HISS run on Al4NiRh3 (P4/mmm), neutral Al_Ni, periodic cell with 32 atoms finished: density of states within about 0.4 eV of the Fermi energy = 0.200 states/eV per atom
ωB97X run on BiAcK2Se4 (P2/m) finished: theoretical widest gap in the density of states around EF = 6.473 eV, theoretical energy gap between occupied and unoccupied states = 6.473 eV
GGA-PBEsol run on Al3Co4Ti2 (P-3m1), neutral V_Ti, periodic cell with 36 atoms finished: mean outward displacement of first-shell atoms from the defect site = -0.011 Å, maximum host-atom displacement = 0.075 Å
r²SCAN run on Bi2CuY (P4/nmm) finished: enthalpy of formation = -0.48 eV/atom
GGA-PBEsol run on Pt7Cu (Fm-3m), Re substituting for Pt (next to 12 Pt), 1 in 28 (remark: doubtful) finished: substitution energy E_sub = -1.13 eV
PBEsol+U run on (10-10)-oriented CrAg2O2 surface (P-3m1), 5.0 Å thin film (remark: doubtful: it includes the strain energy of another functional's geometry) finished: γ_surf = 1.20 J/m²
r2SCAN+rVV10 run on CoSb2F12 (P-1) finished: magnetic moment = 0.20 μB/atom
PET-OMat-S (machine-learned potential) run on CaLa2CBi (P4/mmm) finished: bulk elastic modulus = 52 GPa
SevenNet-0 (machine-learned potential) run on B2 NiAl (Pm-3m), W substituting for Ni, 1 in 16 finished: substitution energy E_sub = 1.69 eV
r²SCAN run on kesterite Cu2ZnGeS4 (I-4), Ga substituting for Cu (site 1 of 2), 1 in 8 finished: lattice constant a = 5.365 Å, lattice parameter c = 10.64 Å, volume change per atom = 3.313 %
GAM run on MoTiGe4 (C2/m), Zr_Ti, 1/6 substitution (remark: doubtful: it includes the strain energy of another functional's geometry) finished: substitution energy E_sub = 0.23 eV
HSE run on HfTeH2 (R3m), As_Te, 1/16 substitution (remark: doubtful) finished: substitution energy E_sub = 0.66 eV
HSE run on Pt3NiCuAl7 (Amm2), neutral Al vacancy (site 2 of 5), 24-atom cell, from the pure elements (remark: doubtful: it includes the strain energy of another functional's geometry) finished: defect formation energy = 2.58 eV
r²SCAN run on (101)-oriented GaInTe2 surface (I4/mcm), 13.0 Å thin film (remark: doubtful: it includes the strain energy of another functional's geometry) finished: γ_surf = 0.34 J/m²
HSE run on (110)-oriented PtCaH4 surface (Immm), 12.0 Å thin film finished: γ_surf = 0.30 J/m²
r²SCAN run on TaNbRu5Co (P4/mmm), neutral Ru vacancy (next to 4 Nb and 8 Ru), 32-atom cell finished: mean outward displacement of first-shell atoms from the defect site = -0.021 Å, maximum host-atom displacement = 0.042 Å